compound & system & method & participation of the named motion in the band [%] \\
\hline
hydroxylated α-cristobalite SiO₂(101) (single silanols, 4.9 OH/nm²) & band of the bend of OH bonded to Si (2 modes per cell) at the reacting site before the step O-HfI3* + NH3 → O-HfI2(NH2)* + HI (earlier: HfI4 binds at O-H and loses I as HI), 1.6 nm² cell & r2SCAN+rVV10 & 72 \\